Computed values

crystal & symmetry & case & method & result \\
\hline
tungsten molybdenum carbide (WMo$_3$C$_4$) & Pmn2$_1$ & V$_\text{Mo}$ (q = 0) (site 3 of 3), 32-atom host supercell & r2SCAN & average nearest-neighbor outward relaxation at the defect site 0.090 Å; greatest distance moved by any host atom 0.104 Å \\
MgRuAs & P-62m & (10-10) surface, 17.3 Å film & LDA & mean density of states in a window of roughly ±0.2 eV centred on E$_F$ 0.557 states/eV per atom \\
titanium gallium nitride (Ti$_3$Ga$_2$N) & P4$_1$32 & V$_\text{N}$ (q = 0), 24-atom host supercell & HSE06 & mean density of states in a window of roughly ±0.4 eV centred on E$_F$ 0.535 states/eV per atom \\
Pt-Ag compound PtAg$_3$ & I4/mmm & - & r2SCAN & mean density of states in a window of roughly ±0.2 eV centred on E$_F$ 0.268 states/eV per atom; average band velocity magnitude at E$_F$ 10.09 10⁵ m/s \\
HgZn$_4$STe$_4$ & R3m & (11$\bar{2}$0) facet, 6.4-Å-thick slab & HISS+SOC & computed minimum direct band gap 2.513 eV \\
titanium niobium germanide (Ti$_3$Nb$_3$Ge$_4$) & C2 & Sb$_\text{Ge}$ (site 2 of 3), 1 in every 12 substituted & PBEsol & ΔE$_{sub}$ 1.3 eV \\
Mg4LaZn & Pmma & neutral Mg-on-Zn antisite, 24-atom cell, from the pure elements & PET-OMAD-S (machine-learned potential) & energy of formation 0.7 eV \\
LaLuO3 & R-3 & - & r2SCAN & E$_f$ -3.8 eV per atom \\